First-principles data

| compound | symmetry | system | functional | remark | result |
|---|---|---|---|---|---|
| HfTaNi intermetallic | P4/mbm, #127 | (0 0 1) facet, nonmagnetic calculation | r²SCAN | - | surface energy 2.49 J/m2 |
| Cs$_{4}$Al$_{2}$O$_{6}$ | C2, #5 | - | r²SCAN0, of the electrons alone, at long wavelengths | - | birefringence 0.035; refractive index 1.634 |
| SrCaScInTe4 | P2/m | - | r²SCAN | - | volume 33.3 Å³/atom |
| calcium zinc aluminum germanide (CaZn$_{2}$Al$_{2}$Ge$_{2}$) | P$\bar{3}$m1, #164 | - | r²SCAN | - | shear modulus 45 GPa; Young's modulus 108 GPa |
| tungsten rhenium boride (W$_{2}$Re$_{4}$B$_{3}$) | Ima2, #46 | (1 1 0) facet | r²SCAN+rVV10 | - | work function 5.05 eV |
| ZnI$_{2}$O$_{6}$ | P2$_{1}$/c, #14 | - | r²SCAN+rVV10 | - | shear modulus 20 GPa; Young's modulus 51 GPa |
| ZrW2O8 | C2/m | - | r²SCAN | - | net magnetic moment 0.00 μB/atom |
| magnesium manganese sulfide (MgMnS$_{2}$) | Pmn2$_{1}$, #31 | - | r²SCAN+rVV10 | - | formation energy -1.33 eV/atom |
| Sc2Hf3Si3C | P63/mcm | - | r²SCAN | - | volume 16.8 Å³/atom |
| Y$_{2}$TeS$_{2}$ | Immm, #71 | - | r²SCAN | - | density 4.05 g/cm³; energy above competing phases 0 meV/atom; cohesive energy 5.45 eV/atom |
| Bi$_{2}$TlSbTe$_{2}$I$_{6}$ | C2, #5 | - | r²SCAN+rVV10 | - | volume 41.4 Å³/atom |
| AgAl$_{3}$ intermetallic | Pm$\bar{3}$m, #221 | - | r²SCAN | - | formation energy 0.07 eV/atom |
| TiHfPbBaS$_{6}$ | P2$_{1}$/m, #11 | - | r²SCAN | - | volume 23.2 Å³/atom |
| Ge2SiTe3 | P3m1 | - | r²SCAN+rVV10 | - | bulk modulus 39 GPa |
| Cd$_{2}$SbAs | P2$_{1}$/c, #14 | (1 0 1) facet | r²SCAN+rVV10 | perhaps lowered by a distortion | surface energy 0.57 J/m2 |
| Zn2BeTe3 | Cmc21 | temperature: 300 | r²SCAN | - | lattice thermal conductivity along c at 300 K by the Boltzmann equation in r2SCAN 14.16 W/(m K); rise in the lattice thermal conductivity in r2SCAN at 300 K with one isotope of each element 4.0 % |
| Ga$_{2}$PSe | P6$_{3}$mc, #186 | - | GLLB-SC | - | computed excess of the least direct gap over the band gap in GLLB-SC 0.00 eV |
| calcium nickel copper silicide (CaNi$_{2}$Cu$_{2}$Si) | Cmmm, #65 | - | r²SCAN | - | phonon-limited resistivity at 300 K along the best direction in r2SCAN 10.67 μΩ cm; ratio of the highest to the lowest resistivity by direction in r2SCAN 2.18; phonon-limited resistivity at 77 K by Ziman's formula in r2SCAN 2.28 μΩ cm; rise of the phonon-limited resistivity with temperature at 300 K in r2SCAN 0.368 % per K; Drude lifetime of the electrons at 300 K in r2SCAN 11.9 fs; plasma energy in r2SCAN 5.24 eV |
| ruthenium gallium aluminum silicide (Ru$_{4}$Ga$_{2}$Al$_{2}$Si$_{3}$) | Pcca, #54 | - | r²SCAN | - | net magnetic moment 0.00 μB/atom |
| thorium iron carbide (Th$_{11}$Fe$_{12}$C$_{18}$) | I$\bar{4}$3m, #217 | - | r²SCAN | - | bulk modulus 157 GPa |
| TaW2B | I41/amd | (118) surface | r²SCAN | - | surface energy 3.72 J/m2 |
| Pd5Au2O8 | Immm | - | r²SCAN | - | volume 13.0 Å³/atom |
| rubidium manganese oxide (RbMn$_{4}$O$_{8}$) | P2/m, #10 | - | HSE06 | - | computed band gap 2.03 eV |
| L10 PtNi | P4/mmm, #123 | - | r²SCAN | - | volume 13.1 Å³/atom |
| AlSbB$_{2}$O$_{6}$ | R$\bar{3}$, #148 | - | rev-vdW-DF2 | - | density 4.41 g/cm³; energy above competing phases 38 meV/atom |
| lead titanium oxide (PbTi$_{2}$O$_{5}$) | Pbam, #55 | - | r²SCAN | - | bulk modulus 145 GPa |
| Sr3AgHClF3 | Imm2 | (010) surface | r²SCAN | - | surface energy 0.54 J/m2 |
| palladium zirconium sulfide (PdZrS$_{2}$) | P3m1, #156 | - | r²SCAN+rVV10 | - | computed band gap 0.64 eV |
| SnBeAsP | Cc, #9 | - | strained cells' stresses (r²SCAN) | - | longitudinal modulus, as AMSET was given it 141 GPa |
| rubidium zinc phosphide (Rb$_{4}$ZnP$_{2}$) | R$\bar{3}$m, #166 | - | G0W0 with spin-orbit coupling | - | computed band gap 1.95 eV |
| nickel manganese chromium oxide (NiMnCr$_{2}$O$_{6}$) | R3, #146 | (0001) facet | r²SCAN+U | may be polar | surface energy 1.50 J/m2 |
| NaBa8Sb7O24 | I-4m2 | - | r²SCAN+rVV10 | - | formation energy -2.36 eV/atom |